According to DFT (r2SCAN), monoclinic Li<sub>5</sub>NpS<sub>6</sub> (C2/m) has a formation energy per atom of -1.30 eV per atom.

At the r²SCAN+rVV10 level, tetragonal BaCuPS<sub>4</sub> (I-4) shows a mean atomic volume of 25.6 A^3/atom.